DFT results

r2SCAN+D3(BJ) gives ReNb2WS8 [Pmm2, orthorhombic] (under biaxial strain of -3% in the (001) plane) an average volume per atom of 17.5 Å3/atom.